Computed values

Formula  System  Method  Remark  Result
α-Al₂O₃(0001) after fluorination, with 15.3 F atoms/nm² in bridge sites  surface Al atom (bonded to 2 F and 3 O, and to N of the adsorbate; 0.8 Å below the adsorbate-free surface's top heavy atom; one of 2 alike) beside reacted NH (turned into FHN (with F from the slab, on Al)), at a coverage of 0.73/nm²  HSE06 ΔSCF on r2SCAN+rVV10 geometries  its lab check passed, but had no case like this; other products may be lower  Al 2p3/2 CLS relative to the substrate component -0.16 eV
clean AlN(101̄0)  surface Al atom (bonded to 3 N, and to C of the adsorbate; 0.1 Å above the adsorbate-free surface's top heavy atom; one of 2 alike) beside reacted InMe3 (split into CH3In (on N) and 2 × CH3 (on Al)), at a coverage of 1.08/nm²  PBEsol ΔSCF on r2SCAN+rVV10 geometries  its lab check passed, but had no case like this; other products may be lower  Al 2p3/2 CLS relative to the substrate component 0.01 eV
bare RuAl(110)  surface Al atom (bonded to 6 Ru and 3 Al, and to F of the adsorbate; level with the adsorbate-free surface's top heavy atom) beside reacted ClF3 (split into Cl (on Al and Ru), F (on Al and Ru) and 2 × F (on Al)), coverage 1.00 per nm²  RPBE ΔSCF on r2SCAN+rVV10 geometries  its lab check passed, but had no case like this; other products may be lower  Al 2p3/2 CLS relative to the substrate component 0.64 eV
clean NiAl(110)  Al atom (bonded to 3 C, and to 2 Ni and Al of the surface) of intact adsorbed AlEt3, at a coverage of 1.08/nm²  r2SCAN ΔSCF on r2SCAN+rVV10 geometries  not checked against measurements  core-level Al 2p3/2 binding-energy shift (relative to Al bonded to 3 C in gaseous AlEt3, after adding the adsorbate-free surface's work function) -1.79 eV; initial-state part of the Al 2p3/2 shift (relative to Al bonded to 3 C in gaseous AlEt3, after adding the adsorbate-free surface's work function) 0.83 eV; final-state (screening) part of the Al 2p3/2 shift (relative to Al bonded to 3 C in gaseous AlEt3, after adding the adsorbate-free surface's work function) -2.62 eV